* elementary step Al(CH2CHCH2)(C2H5)2* + * → Al(CH2CHCH2)(C2H5)* + C2H5* on Al-terminated NiAl(100): r2SCAN+rVV10//rev-vdW-DF2 (remark: this method puts whole depositions too far uphill) reaction energy relative to isolated adsorbed species, without coadsorbate interactions -0.76 eV
* OH-terminated α-cristobalite SiO2(101) with 4.9 OH nm⁻² as single silanols, reaction O-InMe2* + glycol → O-InMe(OCH2CH2OH)* + CH4 (co-reactant's ligand exchange; following O-H* + InMe3 → O-InMe2* + CH4; the grafted In is bonded to one O and one OH of the surface), in-plane supercell area of 1.63 nm²: RPBE//r2SCAN+rVV10 (remark: not checked against measurements) reaction energy with reactants and products at infinite separation -0.72 eV, energy of the separated products relative to the separated reactants for the best site identified -1.02 eV, relative energy of the adsorbed product state before desorption (separated reactants = 0) -0.55 eV, gaseous product desorption energy -0.18 eV
* reaction TiCp2* + H* → Ti(Cp)* + CpH* on Si-terminated C49-TiSi2(021) (axes a < c < b): RPBE//rev-vdW-DF2 (remark: this method puts whole depositions too far uphill; the surface itself rearranges) reaction energy relative to isolated adsorbed species, without coadsorbate interactions -0.79 eV
* reaction Hf(CH3O)(MeCp)(CH3)* → Hf(MeCp)(CH3)* + CH3O* on Hf/N-terminated HfN(100): rev-vdW-DF2 (remark: this method puts whole depositions too far uphill) reaction energy relative to isolated adsorbed species, without coadsorbate interactions 0.51 eV
* F-Ge(111) surface with each top Ge atom singly terminated, etch step H(g) → H (on the site's neighbour Ge), with the surface's Ge-Ge parted (the first reaction of H• near the Ge-Ge back bond of (*Ge)3GeF), simulation cell of 1.25 nm²: r2SCAN+rVV10 (remark: not checked against measurements; a state is metallic, and so sensitive to the k-mesh; a structure isn't fully relaxed) ΔE_rxn from isolated reactants to product -0.97 eV
* loss of one H atom from adsorbed Rh(CH2CHCHCH2) to the Rh(100) surface, leaving Rh(CH2CHCHCH)* and H*: optB88-vdW//rev-vdW-DF2 (remark: this method puts whole depositions too far uphill) reaction energy relative to isolated adsorbed species, without coadsorbate interactions 0.05 eV
* loss of one H atom from adsorbed CHC(O)CCHO to the Ir(100) surface, leaving CC(O)CCHO* and H*: r2SCAN+rVV10//rev-vdW-DF2 (remark: not checked against measurements) reaction energy relative to isolated adsorbed species, without coadsorbate interactions 0.21 eV
* reaction CH3CH2I* → C2H5* + I* on Ru(0001) precovered with 1.3 DMBD per nm², 1.59 nm² cell, dmbd: 2,3-dimethylbutadiene: optB88-vdW//rev-vdW-DF2 (remark: not checked against measurements) reaction energy relative to isolated adsorbed species, without coadsorbate interactions -1.38 eV
* RuAl(110) with 4.0 F per nm² on the terrace, etch step *RuF + *F → RuF2(g) (the Ru is an adatom, and takes F from the terrace), surface area of 1.00 nm² per cell: r2SCAN+rVV10 (remark: not checked against measurements; r2SCAN+rVV10's magnetism here may be an artefact) E(adsorbed product, lowest form found) − E(reactant state) 0.13 eV
* reaction Ni(CH2CHCH2)(Cp)* + H* → Ni(CH2CHCH2)* + CpH* on Al-terminated Ni2Al3(10-11): optB88-vdW//rev-vdW-DF2 (remark: this method puts whole depositions too far uphill) reaction energy relative to isolated adsorbed species, without coadsorbate interactions -2.71 eV
* loss of one H atom from adsorbed BH2 to the Pt(111) surface, leaving BH* and H*: RPBE//rev-vdW-DF2 (remark: not checked against measurements) reaction energy relative to isolated adsorbed species, without coadsorbate interactions -0.81 eV
* cleavage of adsorbed cyclo[CH(SiI)CHCHCHCH] into adsorbed cyclopentadienyl and adsorbed SiI on the mixed Co/Si-terminated CoSi2(110) surface: RPBE//rev-vdW-DF2 (remark: not checked against measurements) reaction energy relative to isolated adsorbed species, without coadsorbate interactions -0.61 eV
* the reaction H2O* + Cl* → HCl* + OH* on Mo(110) precovered with 8.9 Cl per nm², 1.12 nm² cell: r2SCAN+rVV10//rev-vdW-DF2 (remark: not checked against measurements; the layer rearranges into a higher form than its reference, and a lower one may exist) reaction energy relative to isolated adsorbed species, without coadsorbate interactions -0.04 eV
* 2×1-reconstructed Si(001) with all other surface sites terminated by H, reaction CH3* + H* → CH4(g) (recombinative desorption) at facing atoms of two dimer rows (Si-CH3 and Si-H), in-plane supercell area of 2.36 nm²: rev-vdW-DF2//r2SCAN+rVV10 (remark: not checked against measurements) E(separated products) − E(initial state) 2.14 eV, energy change to the adsorbed products, before desorption 1.99 eV, gaseous product desorption energy 0.15 eV
* a-Si2N2O, reaction Si-O + CH3OH → Si-OCH3 + H-O of one molecule with one Si-O bond, lowest-lying among such bonds considered: r2SCAN on r2SCAN+rVV10 geometries (remark: the same calculation in r2SCAN+rVV10 missed its lab check on reaction energies; a learned potential made the glass; the attacked bond doesn't fully break) E(product) − E(empty glass) − E(free molecule) -0.18 eV
* clean Ta(110), reaction F* + BF2* → BF3 (ligand's removal by a reducing agent's fragment; following BF3 → BF2* + F*; the grafted B is bonded to three Ta of the surface), A = 1.23 nm² per surface cell: rev-vdW-DF2//r2SCAN+rVV10 (remark: not checked against measurements) net reaction energy to the desorbed, separated products 1.31 eV, ΔEr to the adsorbed product state, prior to desorption 0.58 eV, product desorption energy 0.73 eV
* dissociation of adsorbed SiH2Cl2 into adsorbed SiH2Cl and Cl on PF3-precovered Ni/Si-terminated NiSi(111) (2.6 PF3/nm²), in-plane cell area 1.16 nm²: optB88-vdW//rev-vdW-DF2 (remark: not checked against measurements) reaction energy relative to isolated adsorbed species, without coadsorbate interactions -1.41 eV